Simulation summary

Q: What does r2SCAN meta-GGA give for an O atom (bonded to 4 In; 3.29 Å from the defect) at interstitial H (charge -1; as a hydroxyl; nearest metals In at 2.5 Å, In at 2.5 Å, In at 2.6 Å, In at 2.9 Å and In at 2.9 Å) in amorphous In-Zn oxide (In:Zn = 5:1) (remark: not checked against measurements; a learned potential made the glass; the structure isn't a minimum in HSE06; it may ionize in a larger cell; metals trap two of the electrons, and in HSE06 such forms are almost never as stable as charge +1; includes a lasting rearrangement of the glass; without the cell's charged background, about 0.2 eV higher per unit of positive charge; with the core hole its sign may differ)?
A: The initial-state ΔBE(O 1s) vs. the O mean in the defect-free film is 0.60 eV and the initial-state O 1s core-level shift (CLS) from the same atom's binding energy in the pristine structure is 0.00 eV.